According to DFT (PBE), ordered GaAl₀.₅In₀.₅O₃ (Cm) (remark: doubtful: it includes the strain energy of another functional's geometry) has an energy of mixing ΔE_mix (reference states: GaAlO₃ and GaInO₃, both in space group Cm) of -20.45 meV per atom.